r2SCAN-D4//ωB97X-D3(BJ) gives the gas-phase dissociation GeHEt → GeEt + H (remark: not checked against measurements) a BDE at 0 K of 2.83 eV.

r2SCAN predicts that Ge on In's site with added H near the interface of amorphous HfO2 on amorphous In2O3 (3.1 Å into the amorphous In2O3 from interface 1) (remark: one site in one model; includes a wider rearrangement of the stack; not checked against measurements) has a DFT reaction energy of passivation against H<sub>2</sub> molecules, E<sub>F</sub> at mid-gap in amorphous In<sub>2</sub>O<sub>3</sub> (negative values exothermic) of -1.91 eV.

a collision-limit estimate on ωB97M(2)//PBE0-D3(BJ) predicts that the gas-phase reaction Ti(NMe2)2 → Ti(NMe2) + NMe2 (remark: not checked against measurements) has an upper limit of log10 k∞ (k∞ in s⁻¹) at 200 °C of -19.6, an upper limit of log10 k∞ (k∞ in s⁻¹) at 300 °C of -12.8 and an upper limit of log10 k∞ (k∞ in s⁻¹) at 400 °C of -8.0.

PBE0-D3(BJ)//ωB97X-D3(BJ) predicts that the gas-phase dissociative electron attachment e⁻ + InCl2(NEt2) → InCl2⁻ + NEt2 (remark: not checked against measurements) has a 0 K thermochemical threshold energy of -1.00 eV.

r2SCAN predicts that an O atom (bonded to 3 Ga; 2.87 Å from the defect) at an O vacancy holding two H (charge 0; as two H on metals; the missing O was bonded to 2 In and 1 Ga; nearest metals Ga at 1.8 Å, In at 2.1 Å, In at 2.4 Å, Ga at 3.4 Å and Zn at 3.5 Å) in a-InGaZnO (In:Ga:Zn = 3:1:2) (remark: such values missed their lab check; a learned potential made the glass) has a ¹⁷O quadrupolar coupling constant C_Q of 6.11 MHz and an electric-field-gradient (EFG) asymmetry η of 0.32.

r2SCAN+rVV10 predicts that MoOF4 adsorbed on a full inhibitor layer of aniline (bound by aniline → C6H6N* + ½ H2; 4.5 per nm²), less one molecule per cell, on clean TiN(100) surface (1.78 nm² supercell) (remark: not checked against measurements) has an E<sub>ads</sub> of the molecule (negative = bound) of -3.77 eV.

r2SCAN+rVV10 predicts that a single Mo adatom on one layer of pseudomorphic Cu on Ru(0001) (remark: the adatom is metastable, as it's lower once it enters or rearranges the surface; it's partly embedded in the top layer; the added element's arrangement is assumed) has a minimum adatom–Ru distance in the ground-state adsorption geometry of 2.20 Å, a vertical adatom height in the most favourable adsorption site, referenced to the clean surface's outermost atom of 0.16 Å, a q<sub>Bader</sub> at the most stable adsorption site of 0.66 e and an abs(m<sub>s</sub>) of the adatom from Hirshfeld partitioning, lowest-energy adsorption site of 0.00 Bohr magnetons.

r2SCAN predicts that an In atom (bonded to 6 O; to 5 O without the defect; 2.53 Å from the defect) at interstitial H (charge -1; as a hydroxyl; nearest metals In at 2.4 Å, In at 2.5 Å, Zn at 2.6 Å, Zn at 2.8 Å and Ga at 3.1 Å) in low-density amorphous InGaZnO<sub>4</sub> (5.24 g/cm³) (remark: such values missed their lab check, which had only other elements; a learned potential made the glass; metals trap two of the electrons, and in HSE06 such forms are almost never as stable as charge +1; includes a lasting rearrangement of the glass) has a ¹¹⁵In nuclear quadrupole coupling constant (C_Q) of -197 MHz and an electric-field-gradient (EFG) asymmetry η of 0.62.

RPBE + defect scattering theory predicts that substitutional Cl (Cl_Si) in the off-centre configuration in ScSi (#63) (remark: not checked against measurements) has a direction-averaged residual resistivity per atomic percent in the dilute limit of 34.1 μΩ cm per at.%.

ωB97M-V/SMD//B3LYP-D4 gives the first intermediate in the aqueous oxidation of the Si-H bond of Si(GeH3)(SiH3)(OH)-H (a cluster model of SiGe) by peracetic acid (3 further explicit waters, etchant at 1 mol/L, multistep oxidation; at this point: adduct) a Wiberg index of the scissile Si–H bond to the leaving group of 0.88, an IAO-derived charge of the silicon center of 0.75 e and an IAO charge on the leaving H of -0.17 e.

r2SCAN+rVV10 gives CH<sub>2</sub>F<sub>2</sub> adsorbed on the hydroxylated α-Al<sub>2</sub>O<sub>3</sub> (0001) surface (15.3 bridging OH nm⁻²) (adsorbed as the whole molecule, 0.73 per square nanometre) a closest nonbonded contact between adsorbate F and surface H of 2.21 Å, a largest change in carbon-fluorine bond length on adsorption of 0.016 Å and a largest change in carbon-hydrogen bond length on adsorption of -0.003 Å.

HSE06 on r2SCAN+rVV10 geometries gives antipolar orthorhombic Pbca ZrO<sub>2</sub> with an aluminum cation fraction of 6.25% and a compensating oxygen-vacancy concentration of 1.56% of O sites (zero stress, one Zr<sub>30</sub>Al<sub>2</sub>O<sub>63</sub> special quasirandom structure (SQS)) (remark: not checked against measurements) a calculated bandgap (counting any defect levels) of 5.26 eV.